First-principles data

V3Ru4Ge (Pmmm) | DFT-r2SCAN | ε1 at 633 nm 12 | imaginary part of the relative permittivity at 633 nm 35
Na2LiAsSe4 (I-4) | r²SCAN+rVV10 | arsenic 4s occupation number per atom 1.5 | occupied As 4s band center relative to the valence band maximum -12.29 eV | arsenic 4p occupation number per atom 2.9 | selenium 4p occupation number per atom 4.7 | occupied Se 4p band center relative to the valence band maximum -1.80 eV
ScZr2NiCu2Al3 (Amm2) | DFT-r2SCAN | bulk modulus 127 GPa
In2Sn2Bi3 (Cmmm) | r²SCAN+rVV10 | average QTAIM atomic volume of In 25.6 Å³ | average QTAIM atomic volume of Sn 28.9 Å³ | average QTAIM atomic volume of Bi 32.7 Å³
Y2MgZrO (P4/mmm) | DFT-r2SCAN | nearest-neighbour Zr–O distance 2.27 Å | nearest-neighbour Y–O distance 2.41 Å | nearest-neighbour Y–Mg distance 3.30 Å
La3In2Sn (P-3m1) | DFT-r2SCAN | modulus of elasticity in shear 11.2 GPa | Young's modulus E 31.4 GPa | Poisson's ratio ν 0.40 | mass density 6.83 g/cm3 | bulk modulus −V(∂P/∂V) 51.8 GPa | Ranganathan–Ostoja-Starzewski anisotropy index 19
Ba2RhPtGa6 (R-3m) | DFT-r2SCAN | bare plasma frequency ωpl 2.33 eV | RMS Fermi velocity 3.44 ×10⁵ m/s | ρλ 33.8 ×10⁻¹⁶ Ω m² | minimum plasma frequency 2.20 eV | ωp,max 2.40 eV | ρ × λ (best axis) 33.7 ×10⁻¹⁶ Ω m²
CaLaPdPt (Amm2) | DFT-r2SCAN | platinum 5d occupation number per atom 9.2 | normalized first moment of the occupied Pt 5d projected density of states about EF -3.09 eV
Ba3Pd2Al9 (Immm) | DFT-r2SCAN | ρλ along the worst axis 27.7 ×10⁻¹⁶ Ω m²
K2Ca2NpO6 (C2/m) | DFT-r2SCAN | energy above the convex hull 20 meV atom⁻¹ | atomisation energy per atom 5.36 eV per atom | mass density 4.31 g/cm3 | formation enthalpy with spin-orbit coupling -2.909 eV per atom
BaIr2In2 (I4/mmm) | DFT-r2SCAN | reflectivity (450 nm) 55 % | reflectivity (550 nm) 55 % | reflectivity (633 nm) 55 % | reflectivity (650 nm) 55 %
KAgHfF6 (P312) | DFT-HSE06 | computed direct gap Eg^dir 5.38 eV | bandgap calculated with spin–orbit coupling (SOC) 5.25 eV | computed lowest direct bandgap including spin-orbit interaction 5.28 eV
C32H16I2N8Sn (P-1) | r²SCAN+rVV10 | electron effective mass for density of states calculations 4.6 m_e | effective conduction band density of states (300 K) 2.5e+20 per cm³ | E_CB2 − E_CB1 0.04 eV | effective mass of holes 7.7 m_e | hole DOS effective mass 8.0 m_e | valence band effective density of states Nv at room temperature 5.7e+20 per cm³
Y2TaRu3 (Cmmm) | DFT-r2SCAN | Fermi-level density of states 0.28 per eV per atom
Y6Pd5Ga (Cmmm) | DFT-r2SCAN | average Y Bader charge 1.63 e | average Pd Bader charge -1.69 e | average Ga Bader charge -1.33 e
LiBaPuO3 (P21/m) | DFT-r2SCAN | electron effective mass for density of states calculations 1.0 m_e | effective conduction band density of states (300 K) 2.6e+19 per cm³ | CB1–CB2 separation within the CBM spin channel 0.24 eV | effective mass of holes 13 m_e | hole DOS effective mass 16 m_e | valence band effective density of states Nv at room temperature 1.6e+21 per cm³